| Formula | Symmetry | Method | Product of resistivity and electron mean free path in the ab plane [10⁻¹⁶ Ω m²] | c-axis resistivity scaling figure of merit (ρ_0λ) [10⁻¹⁶ Ω m²] | ν_H | Longitudinal sound speed in the polycrystalline material [km/s] | Transverse wave speed c_T in a polycrystalline solid [km/s] | Debye temperature Θ_D from the average sound velocity [K] |
|---|---|---|---|---|---|---|---|---|
| Y2HfN3 | I4/mmm | DFT (PBEsol) | 14.61 | 16.41 | 0.203 | 6.902 | 4.215 | 586.6 |
| Hf4RhAg | P4/mmm, no. 123 | DFT (PBEsol) | 12.70 | 33.07 | 0.315 | 4.037 | 2.096 | 261.3 |